* Si2TeS3 (C2): hybrid DFT (HSE06) (remark: doubtful: it includes the strain energy of another functional's geometry) energy of mixing from SiS2 and SiTe2 in the I-42d structure 29.26 meV/atom